Simulation summary

CaBeC (space group Pnma); r²SCAN+rVV10; frequency of the lowest Γ-point optical mode: 26 1/cm; highest zone-centre vibrational frequency including the LO shift: 862 1/cm
monoclinic PbSnCl₄ (space group P2/m, monoclinic); r²SCAN+rVV10; frequency of the lowest Γ-point optical mode: -72 1/cm; highest zone-centre vibrational frequency including the LO shift: 216 1/cm
rhombohedral ZnGa₂ZrN₄ (space group R3m, rhombohedral); r²SCAN+rVV10; frequency of the lowest Γ-point optical mode: 80 1/cm; highest zone-centre vibrational frequency including the LO shift: 774 1/cm; average frequency ω_avg of the polar lattice vibrations: 227 1/cm
TlAuCl4 (space group C2/m); r²SCAN+rVV10; frequency of the lowest Γ-point optical mode: 37 1/cm; highest zone-centre vibrational frequency including the LO shift: 361 1/cm
Tl2Ag2ThTe4 (space group C2/m); r²SCAN+rVV10; frequency of the lowest Γ-point optical mode: 28 1/cm; maximum phonon frequency ω_max: 154 1/cm
monoclinic K₄Li₃Be₃(BF₄)F₁₂ (space group Cc, monoclinic); r²SCAN+rVV10; frequency of the lowest Γ-point optical mode: -5 1/cm; highest zone-centre vibrational frequency including the LO shift: 1099 1/cm
orthorhombic K₂PtTe₂ (space group Immm, orthorhombic); r²SCAN+rVV10; frequency of the lowest Γ-point optical mode: 48 1/cm; highest zone-centre vibrational frequency including the LO shift: 187 1/cm
cubic lanthanum chloride (space group Pm-3m, cubic); r²SCAN+rVV10; frequency of the lowest Γ-point optical mode: -75 1/cm; highest zone-centre vibrational frequency including the LO shift: 266 1/cm